Relaxed structures from a DFT study of these cases:
- tricarbonyl(trimethylenemethane)ruthenium adsorbed on a full inhibitor layer of octylphosphonic acid (bound by OctPO3H2 → PC8H18O3* + ½ H2; 5.4 per nm²) on bare Cu(111)
- the reaction Ru(tmm)(CO)3 → Ru(CO)3* + tmm* (Ru(tmm)(CO)3 = tricarbonyl(trimethylenemethane)ruthenium) at a full inhibitor layer of octylphosphonic acid (bound by OctPO3H2 → PC8H18O3* + ½ H2; 5.4 per nm²) on bare Cu(111)
- the reaction [C8H18O3P]* + Ru(tmm)(CO)3 → [C8H18O3P]Ru(tmm)(CO)2* + CO (Ru(tmm)(CO)3 = tricarbonyl(trimethylenemethane)ruthenium) at a full inhibitor layer of octylphosphonic acid (bound by OctPO3H2 → PC8H18O3* + ½ H2; 5.4 per nm²) on bare Cu(111)
- the reaction Ru(tmm)(CO)3 → Ru(tmm)(CO)2* + CO* (Ru(tmm)(CO)3 = tricarbonyl(trimethylenemethane)ruthenium) at a full inhibitor layer of octylphosphonic acid (bound by OctPO3H2 → PC8H18O3* + ½ H2; 5.4 per nm²) on bare Cu(111)
- tricarbonyl(trimethylenemethane)ruthenium adsorbed on a full inhibitor layer of octylphosphonic acid (bound by OctPO3H2 → PC8H18O3* + ½ H2; 5.4 per nm²), less one molecule per cell, on bare Cu(111)
- the reaction [C8H18O3P]* + Ru(tmm)(CO)3 → [C8H18O3P]Ru(tmm)(CO)2* + CO (Ru(tmm)(CO)3 = tricarbonyl(trimethylenemethane)ruthenium) at a full inhibitor layer of octylphosphonic acid (bound by OctPO3H2 → PC8H18O3* + ½ H2; 5.4 per nm²), less one molecule per cell, on bare Cu(111)
- the reaction Ru(tmm)(CO)3 → Ru(CO)3* + tmm* (Ru(tmm)(CO)3 = tricarbonyl(trimethylenemethane)ruthenium) at a full inhibitor layer of octylphosphonic acid (bound by OctPO3H2 → PC8H18O3* + ½ H2; 5.4 per nm²), less one molecule per cell, on bare Cu(111)
- the reaction Ru(tmm)(CO)3 → Ru(tmm)(CO)2* + CO* (Ru(tmm)(CO)3 = tricarbonyl(trimethylenemethane)ruthenium) at a full inhibitor layer of octylphosphonic acid (bound by OctPO3H2 → PC8H18O3* + ½ H2; 5.4 per nm²), less one molecule per cell, on bare Cu(111)

They can include metastable forms and reference structures, such as a clean host or a free molecule. Learned potentials proposed many of the starting structures, and made any amorphous part.

A slab (C63Cu108H132O24P7Ru), relaxed in r2SCAN+rVV10 with the first 54 atoms held:
335
Lattice="13.0813 0 0 -6.5407 11.3288 0 0 0 37.5" pbc="T T F"
Cu 2.907 0 6
Cu 7.267 0 6
Cu 11.628 0 6
Cu 0.727 1.259 6
Cu 5.087 1.259 6
Cu 9.448 1.259 6
Cu -1.454 2.518 6
Cu 2.907 2.518 6
Cu 7.267 2.518 6
Cu 0.727 3.776 6
Cu 5.087 3.776 6
Cu 9.448 3.776 6
Cu -1.454 5.035 6
Cu 2.907 5.035 6
Cu 7.267 5.035 6
Cu -3.634 6.294 6
Cu 0.727 6.294 6
Cu 5.087 6.294 6
Cu -1.454 7.553 6
Cu 2.907 7.553 6
Cu 7.267 7.553 6
Cu -3.634 8.811 6
Cu 0.727 8.811 6
Cu 5.087 8.811 6
Cu -5.814 10.07 6
Cu -1.453 10.07 6
Cu 2.907 10.07 6
Cu 1.454 0 8.056
Cu 5.814 0 8.056
Cu 10.174 0 8.056
Cu -0.727 1.259 8.056
Cu 3.634 1.259 8.056
Cu 7.994 1.259 8.056
Cu 1.454 2.518 8.056
Cu 5.814 2.518 8.056
Cu 10.174 2.518 8.056
Cu -0.727 3.776 8.056
Cu 3.634 3.776 8.056
Cu 7.994 3.776 8.056
Cu -2.907 5.035 8.056
Cu 1.454 5.035 8.056
Cu 5.814 5.035 8.056
Cu -0.727 6.294 8.056
Cu 3.634 6.294 8.056
Cu 7.994 6.294 8.056
Cu -2.907 7.553 8.056
Cu 1.454 7.553 8.056
Cu 5.814 7.553 8.056
Cu -5.087 8.811 8.056
Cu -0.727 8.811 8.056
Cu 3.634 8.811 8.056
Cu -2.907 10.07 8.056
Cu 1.454 10.07 8.056
Cu 5.814 10.07 8.056
Cu 4.333 0.008 10.119
Cu 2.171 1.234 10.087
Cu 10.908 1.24 10.116
Cu 6.524 1.26 10.122
Cu -0.013 2.519 10.096
Cu 4.351 2.492 10.088
Cu 8.705 2.511 10.116
Cu 10.891 3.73 10.107
Cu 2.174 3.774 10.115
Cu 6.534 3.751 10.099
Cu 0.007 5.013 10.086
Cu 4.349 5.033 10.1
Cu 8.721 5.011 10.083
Cu -2.192 6.291 10.093
Cu 6.533 6.29 10.103
Cu -0.015 7.544 10.074
Cu 4.341 7.523 10.139
Cu 8.71 7.558 10.096
Cu -2.194 8.8 10.1
Cu 2.176 8.776 10.129
Cu 6.542 8.793 10.14
Cu 4.337 10.048 10.074
Cu -0.006 10.051 10.076
Cu 2.177 11.306 10.087
Cu 6.521 11.281 10.104
Cu 2.187 6.271 10.153
Cu -4.375 10.063 10.18
Cu 0.707 1.231 12.034
Cu -1.466 5.015 12.048
Cu 9.416 1.222 12.085
Cu 2.882 2.488 12.075
Cu 5.071 3.745 12.055
Cu 7.254 4.985 12.064
Cu 0.68 6.262 12.073
Cu 9.433 6.254 12.071
Cu -1.493 7.519 12.139
Cu 0.668 8.842 12.115
Cu 5.048 8.779 12.081
Cu -1.444 10.099 12.061
Cu 2.847 10.061 12.147
Cu 0.726 11.305 12.092
Cu 5.046 11.306 12.116
Cu 2.872 0.019 12.231
Cu 5.1 1.258 12.183
Cu 7.279 2.503 12.199
Cu 11.626 2.459 12.197
Cu 0.711 3.759 12.157
Cu 9.49 3.772 12.159
Cu 2.911 5 12.208
Cu 5.117 6.275 12.164
Cu 2.879 7.527 12.23
Cu 7.283 7.556 12.154
Cu -3.584 8.834 12.163
Cu 7.257 10.058 12.246
O 0.074 7.553 13.715
O 4.479 10.04 13.743
O 8.199 6.733 13.862
O 5.081 1.389 14.142
O 3.498 4.373 14.076
O 5.376 6.059 14.149
O -3.038 8.436 14.12
O 7.428 2.652 14.194
O 0.676 3.809 14.155
O 9.633 3.944 14.21
O 2.547 7.734 14.203
O 6.953 10.09 14.222
O 2.768 0.323 14.253
O -1.115 2.038 14.253
H 10.535 1.655 14.709
H 5.478 7.468 14.742
H 1.047 5.174 14.823
P -3.844 7.333 14.814
P 1.183 7.418 14.786
H -2.268 9.609 14.762
P 5.585 9.76 14.789
P 4.148 0.479 14.907
O 9.552 1.508 14.89
P 8.762 2.877 14.878
H 6.048 3.319 14.924
P 4.583 5.003 14.936
H 9.98 5.291 14.869
H 1.564 1.164 15.002
P -0.011 2.761 15.027
O -1.715 10.39 15.078
O -2.894 6.18 15.308
O 5.504 8.295 15.325
O 1.122 5.985 15.415
O 5.537 3.906 15.541
O 1.006 1.728 15.622
H 0.662 9.474 15.84
H 7.851 8.818 15.946
H 11.822 0.393 16.086
H -1.316 4.387 16.088
H 3.39 6.619 16.15
C 0.807 8.451 16.202
C -4.556 8.033 16.292
C 5.288 10.657 16.311
H 3.475 2.111 16.436
C 4.006 5.771 16.448
H -1.302 8.053 16.362
C -0.612 3.64 16.472
H 7.757 4.218 16.483
H 3.146 10.63 16.535
C 3.925 1.122 16.562
C 8.431 3.361 16.564
H 7.172 6.386 16.611
H 7.069 1.697 16.816
H 0.246 4.215 16.838
H -3.736 8.537 16.815
H 1.702 8.453 16.834
H 2.512 4.273 16.881
H 4.898 6.193 16.923
H 6.176 10.475 16.929
H -4.368 11.23 16.895
H 4.914 1.282 17.001
H 9.354 3.725 17.019
C -0.411 7.959 16.988
H 3.933 9.129 16.996
C 4.022 10.219 17.048
H -0.302 6.889 17.193
C 7.824 7.034 17.208
H 11.004 2.257 17.265
C 7.783 2.27 17.419
C 3.27 4.853 17.418
C 3.049 0.243 17.456
C -1.23 2.854 17.621
H 8.547 1.556 17.748
H 8.574 6.382 17.674
H -2.938 10.672 17.748
H 3.972 4.128 17.845
H 6.143 8.22 17.803
H -0.502 2.141 18.026
H 1.836 6.297 18.094
H -0.791 9.763 18.11
H 6.229 3.485 18.231
H -2.372 4.557 18.287
C 6.997 7.729 18.283
C -0.618 8.696 18.304
H 2.133 1.944 18.376
C 2.608 5.653 18.533
H -2.687 8.122 18.492
C 4.026 10.636 18.514
H 10.654 0.397 18.599
C 7.068 2.89 18.612
C 2.581 0.994 18.693
C -1.701 3.803 18.722
H 7.592 8.531 18.741
H 1.89 10.594 18.797
H 0.669 0.043 18.922
H 5.967 5.942 18.927
H 0.298 8.639 18.905
H 3.35 6.326 18.984
H 4.92 10.223 19
H 7.741 3.603 19.107
H -0.843 4.37 19.102
C -1.778 8.118 19.106
H 2.691 9.074 19.141
H 5.952 1.12 19.157
H 1.282 4.084 19.177
H 3.447 1.259 19.316
H -1.576 7.06 19.323
C 2.787 10.163 19.261
C 6.5 6.792 19.376
C 1.568 0.224 19.526
H 9.865 2.48 19.486
C 6.562 1.895 19.644
C 1.992 4.792 19.624
H -4.573 10.561 19.779
C 10.677 3.107 19.877
H 7.36 6.358 19.905
H 4.703 7.874 19.859
H 7.413 1.367 20.095
H 2.771 4.173 20.089
H 0.488 6.207 20.247
H -2.254 9.916 20.184
H 4.864 3.049 20.268
H 11.375 2.42 20.374
H 9.386 4.747 20.401
C 5.59 7.489 20.378
C -2.062 8.857 20.406
H -4.11 8.201 20.491
H 0.874 1.98 20.553
C 5.743 2.58 20.73
C 1.292 5.611 20.702
C 2.807 10.497 20.746
C 1.186 0.957 20.803
H 6.103 8.375 20.774
H 9.45 0.254 20.878
C 10.1 4.078 20.899
H 12.237 0.275 21.014
H -1.172 8.839 21.047
H 0.674 10.463 21.036
H 4.594 5.734 21.131
H 2.005 6.335 21.117
H 6.328 3.406 21.158
C -3.248 8.279 21.167
H 3.702 10.054 21.204
H -2.183 4.726 21.284
H 1.459 8.926 21.331
H 4.747 0.799 21.429
H 2.078 1.067 21.435
H -0.021 4.066 21.428
C 5.156 6.591 21.528
H -3.019 7.25 21.478
C 1.568 10.009 21.483
C 0.083 0.276 21.601
H 8.634 2.705 21.67
C 0.726 4.762 21.831
H 6.88 10.55 21.758
C 5.29 1.656 21.851
H 6.045 6.166 22.013
C 9.412 3.375 22.061
H 3.444 7.764 22.092
H -3.89 10.121 22.061
H 1.524 4.13 22.243
H 6.172 1.234 22.353
H 3.52 2.753 22.365
C -3.65 9.101 22.384
H 8.052 4.965 22.549
H 7.385 8.397 22.464
H 10.135 2.727 22.574
H -0.714 6.188 22.567
C 4.315 7.305 22.578
H -0.386 2.001 22.787
C -0.165 0.94 22.949
C 4.408 2.359 22.875
C 0.107 5.573 22.961
H 4.895 8.135 23
C 1.593 10.304 22.977
H 8.235 0.057 23.131
C 8.782 4.33 23.066
C -4.834 8.502 23.127
H -2.792 9.195 23.059
H 10.844 0.349 23.182
H 4.939 3.233 23.27
H 3.26 5.551 23.289
H 0.855 6.277 23.343
H -0.553 10.262 23.294
H 2.488 9.851 23.419
H 0.761 0.913 23.537
H 9.554 5.009 23.45
H 8.484 7.504 23.504
H 3.443 0.574 23.647
H 0.245 8.712 23.567
C 11.786 0.292 23.734
C 3.857 6.374 23.692
C 0.351 9.793 23.695
H 7.341 2.915 23.849
H -1.208 4.041 23.762
H 5.452 10.563 23.916
C 3.983 1.45 24.02
H -5.139 9.118 23.976
C -0.396 4.693 24.098
C 8.11 3.599 24.22
H 4.714 5.938 24.21
H 3.25 6.897 24.435
H 0.406 4.048 24.469
H 4.853 1.086 24.574
H 11.637 0.774 24.702
H 3.329 1.964 24.727
H 8.837 3 24.777
H -2.568 6.944 24.753
H 0.389 10.001 24.767
H 7.632 4.288 24.918
H -0.764 5.284 24.937
H -1.835 8.6 25.067
C -2.255 7.689 25.475
O 6.907 6.771 25.796
C 7.812 7.265 26.295
O -4.358 10.931 26.363
H -2.865 5.362 26.627
C -4.139 9.85 26.668
C -1.831 7.263 26.772
Ru -3.731 8.037 27.124
C -2.542 6.143 27.304
H -1.148 9.244 27.328
C -1.581 8.323 27.698
H -2.35 5.839 28.326
H -1.368 8.076 28.73
C -4.445 8.071 28.898
O 8.253 8.074 29.976

A slab (C63Cu108H132O24P7Ru), relaxed in r2SCAN+rVV10 with the first 54 atoms held:
335
Lattice="13.0813 0 0 -6.5407 11.3288 0 0 0 37.5" pbc="T T F"
Cu 2.907 0 6
Cu 7.267 0 6
Cu 11.628 0 6
Cu 0.727 1.259 6
Cu 5.087 1.259 6
Cu 9.448 1.259 6
Cu -1.454 2.518 6
Cu 2.907 2.518 6
Cu 7.267 2.518 6
Cu 0.727 3.776 6
Cu 5.087 3.776 6
Cu 9.448 3.776 6
Cu -1.454 5.035 6
Cu 2.907 5.035 6
Cu 7.267 5.035 6
Cu -3.634 6.294 6
Cu 0.727 6.294 6
Cu 5.087 6.294 6
Cu -1.454 7.553 6
Cu 2.907 7.553 6
Cu 7.267 7.553 6
Cu -3.634 8.811 6
Cu 0.727 8.811 6
Cu 5.087 8.811 6
Cu -5.814 10.07 6
Cu -1.453 10.07 6
Cu 2.907 10.07 6
Cu 1.454 0 8.056
Cu 5.814 0 8.056
Cu 10.174 0 8.056
Cu -0.727 1.259 8.056
Cu 3.634 1.259 8.056
Cu 7.994 1.259 8.056
Cu 1.454 2.518 8.056
Cu 5.814 2.518 8.056
Cu 10.174 2.518 8.056
Cu -0.727 3.776 8.056
Cu 3.634 3.776 8.056
Cu 7.994 3.776 8.056
Cu -2.907 5.035 8.056
Cu 1.454 5.035 8.056
Cu 5.814 5.035 8.056
Cu -0.727 6.294 8.056
Cu 3.634 6.294 8.056
Cu 7.994 6.294 8.056
Cu -2.907 7.553 8.056
Cu 1.454 7.553 8.056
Cu 5.814 7.553 8.056
Cu -5.087 8.811 8.056
Cu -0.727 8.811 8.056
Cu 3.634 8.811 8.056
Cu -2.907 10.07 8.056
Cu 1.454 10.07 8.056
Cu 5.814 10.07 8.056
Cu 4.333 0.011 10.12
Cu 2.176 1.243 10.096
Cu 6.524 1.259 10.127
Cu 10.912 1.254 10.101
Cu -0.012 2.53 10.097
Cu 4.357 2.492 10.096
Cu 8.706 2.516 10.105
Cu 10.885 3.74 10.114
Cu 2.174 3.774 10.11
Cu 6.547 3.758 10.119
Cu 0.008 5.024 10.088
Cu 4.351 5.026 10.091
Cu 8.702 5.007 10.108
Cu -2.196 6.29 10.086
Cu 2.183 6.275 10.15
Cu 6.542 6.281 10.115
Cu 4.345 7.511 10.119
Cu -0.015 7.551 10.077
Cu 8.715 7.559 10.091
Cu -2.195 8.805 10.089
Cu 2.182 8.79 10.134
Cu 6.56 8.799 10.116
Cu 4.345 10.049 10.071
Cu -0.002 10.054 10.075
Cu 2.182 11.307 10.086
Cu 6.523 11.294 10.102
Cu -4.376 10.073 10.181
Cu 0.713 1.25 12.037
Cu 5.075 3.724 12.047
Cu -1.466 5.031 12.049
Cu 5.085 8.758 12.035
Cu -1.44 10.091 12.05
Cu 9.424 1.239 12.053
Cu 2.887 2.498 12.091
Cu 0.716 3.782 12.148
Cu 0.686 6.287 12.086
Cu 9.439 6.253 12.059
Cu -1.498 7.534 12.122
Cu 7.281 7.572 12.145
Cu 0.683 8.845 12.119
Cu 0.74 11.291 12.091
Cu 5.052 11.323 12.09
Cu 2.867 0.019 12.241
Cu 5.097 1.238 12.211
Cu 7.286 2.482 12.194
Cu 11.63 2.482 12.197
Cu 9.483 3.772 12.18
Cu 2.908 5.023 12.184
Cu 7.236 4.984 12.16
Cu 5.096 6.292 12.159
Cu 2.91 7.545 12.206
Cu -3.595 8.847 12.151
Cu 2.898 10.058 12.173
Cu 7.231 10.067 12.245
O 0.21 7.545 13.746
O 8.235 6.7 13.793
O 5.684 5.467 13.93
O 4.281 10.58 13.859
O 3.469 4.249 14.004
O 7.582 2.337 14.138
O 0.673 3.918 14.145
O -2.967 8.344 14.094
O 5.074 1.261 14.226
O -1.063 2.096 14.235
O 9.579 3.913 14.225
O 6.796 10.174 14.205
O 2.751 0.22 14.284
O 2.661 7.822 14.264
H 4.168 8.185 14.734
P 5.391 9.987 14.736
H 10.636 1.696 14.848
P 4.691 4.696 14.809
H 1.138 5.212 14.843
P -3.837 7.285 14.783
P 1.293 7.449 14.835
H -2.255 9.49 14.776
H 5.418 2.624 14.935
P 8.775 2.808 14.932
H 9.924 5.221 14.899
O 5.125 8.429 14.881
P 4.106 0.351 14.977
H 1.541 1.213 14.999
P 0.011 2.849 15.014
O 9.719 1.586 15.243
O -1.755 10.275 15.174
O -2.953 6.118 15.346
O 1.3 6.012 15.443
O 5.381 3.465 15.489
O 1.055 1.836 15.611
H 7.716 8.74 15.752
H 0.665 9.489 15.84
H 3.676 6.512 15.933
H -1.285 4.48 16.057
C -4.635 8.05 16.185
C 0.86 8.483 16.23
H 11.921 0.41 16.326
H 7.498 4.175 16.33
C 4.244 5.646 16.264
H -1.214 7.904 16.344
C 5.29 10.654 16.398
H 3.479 2.025 16.487
C 8.257 3.416 16.53
C -0.595 3.728 16.454
C 3.864 1.011 16.624
H 7.216 6.338 16.61
H 3.15 10.653 16.599
H 5.172 6.024 16.703
H -3.882 8.67 16.682
H 0.268 4.295 16.82
H 2.647 4.285 16.779
H 6.991 1.705 16.896
H 1.74 8.549 16.878
H 6.179 10.3 16.932
H -4.522 11.257 16.929
H 9.111 3.916 16.996
C -0.344 7.948 17.006
H 4.847 1.113 17.096
H 3.923 9.154 17.112
C 4.016 10.248 17.133
H 10.997 2.375 17.248
C 7.809 7.07 17.166
C 3.443 4.84 17.288
H -0.147 6.914 17.312
C 2.909 0.204 17.502
C 7.688 2.341 17.454
C -1.237 2.968 17.607
H 8.597 6.506 17.679
H 6.037 8.169 17.674
H 8.496 1.685 17.799
H 4.091 4.09 17.755
H -3.154 10.597 17.813
H 2.132 6.428 17.878
H -0.895 9.811 17.938
H -0.519 2.263 18.043
H 6.12 3.552 18.242
H -2.39 4.683 18.205
C 6.925 7.778 18.186
C -0.666 8.78 18.24
H 2.112 1.983 18.383
C 2.832 5.734 18.357
H -2.722 8.152 18.409
H 10.629 0.474 18.624
C 6.971 2.981 18.634
H 7.458 8.654 18.582
C 4.003 10.71 18.583
C 2.489 1.01 18.723
C -1.72 3.949 18.673
H 3.618 6.351 18.81
H 1.864 10.685 18.834
H 0.22 8.836 18.884
H 0.52 0.187 18.967
H 1.365 4.294 19.002
H -0.868 4.531 19.046
H 5.965 6.008 18.967
C -1.826 8.204 19.042
H 7.635 3.718 19.106
H 4.89 10.316 19.096
H 5.895 1.203 19.225
H 2.653 9.175 19.249
H 3.371 1.227 19.342
C 6.489 6.896 19.348
H -1.599 7.165 19.316
C 2.752 10.267 19.328
H 9.843 2.644 19.458
C 2.105 4.968 19.453
C 1.424 0.336 19.572
C 6.482 2.006 19.694
C 10.647 3.286 19.84
H 4.704 8.007 19.815
H 0.662 6.493 19.924
H 7.376 6.517 19.873
H -4.781 10.662 19.868
H 2.814 4.319 19.984
H -2.357 10.041 20.032
H 7.342 1.513 20.165
H 4.754 3.139 20.271
H 9.353 4.942 20.284
C 5.594 7.633 20.337
C -2.145 8.997 20.301
H 11.341 2.618 20.368
C 1.418 5.892 20.449
H -4.2 8.364 20.433
H 0.791 2.162 20.514
H 6.119 8.528 20.699
C 1.081 1.146 20.815
C 5.637 2.7 20.754
C 10.054 4.288 20.82
H 2.154 6.609 20.836
C 2.751 10.659 20.798
H 9.385 0.422 20.887
H -1.258 9.028 20.947
H 12.138 0.463 21.072
C -3.32 8.431 21.086
H 0.616 10.63 21.077
H 6.2 3.548 21.17
H 0.021 4.456 21.245
H -2.235 4.947 21.199
H 4.594 5.912 21.157
H 3.644 10.243 21.283
H 1.986 1.265 21.426
H -3.095 7.4 21.391
H 1.402 9.105 21.43
H 4.67 0.914 21.479
C 5.161 6.78 21.521
C 1.508 10.193 21.544
H 8.574 2.939 21.604
C 0.768 5.168 21.619
C -0.024 0.538 21.666
C 5.19 1.791 21.889
H 6.785 10.836 21.935
C 9.337 3.629 21.99
H 6.049 6.369 22.02
H 3.449 7.971 22.046
H -3.917 10.279 21.999
H 1.523 4.56 22.137
H -0.652 6.71 22.1
C -3.666 9.259 22.315
H 6.075 1.399 22.408
H 3.395 2.868 22.37
H 7.978 5.248 22.354
C 4.324 7.538 22.544
H 7.379 8.539 22.499
H 10.046 3.008 22.553
C 0.116 6.117 22.615
H -0.571 2.361 22.661
C -0.3 1.333 22.935
C 4.283 2.492 22.893
C 8.674 4.626 22.93
H 4.903 8.389 22.924
H -2.774 9.35 22.943
H 0.869 6.835 22.962
C 1.528 10.544 23.025
H 8.182 0.302 23.135
C -4.815 8.672 23.123
H 10.742 0.664 23.232
H 4.795 3.377 23.288
H 9.434 5.311 23.325
H 3.28 5.815 23.342
H -0.618 10.53 23.32
H 0.624 1.411 23.52
H -1.269 4.694 23.491
H 8.528 7.69 23.527
H 2.418 10.101 23.489
H 3.322 0.707 23.67
H 7.172 3.268 23.699
C 3.877 6.658 23.703
H 0.162 8.996 23.698
C 11.681 0.719 23.788
C -0.496 5.398 23.809
C 0.277 10.082 23.759
C 3.857 1.587 24.042
H -5.089 9.315 23.962
C 7.937 3.951 24.078
H 5.404 11.029 24.088
H 4.738 6.247 24.236
H 0.263 4.828 24.351
H 3.272 7.212 24.424
H -0.95 6.1 24.514
H 4.73 1.232 24.598
H 11.503 1.296 24.697
H 3.198 2.102 24.743
H 8.626 3.362 24.69
H 7.446 4.677 24.729
H 0.304 10.353 24.817
H -2.531 8.129 25.163
H -2.321 9.955 25.154
C -2.476 9.051 25.73
O 1.124 0.382 26.096
O 7.124 7.145 26.14
C 7.813 7.943 26.586
C -4.933 10.781 26.556
C -2.007 9.008 27.079
H -2.44 6.894 27.299
Ru -4.063 9.247 27.295
H -1.952 11.168 27.252
C -2.392 7.845 27.816
C -2.116 10.243 27.791
H -1.887 10.259 28.849
H -2.168 7.801 28.875
C -4.847 9.358 29.036
O -5.276 9.415 30.095
